* hexagonal GeO₂, nitrogen replacing oxygen next to aluminum replacing germanium (N_O–Al_Ge), defect charge +1, C1 point symmetry: PBEsol at r²SCAN's lattice bond length N-O (at the defect) 1.326 Å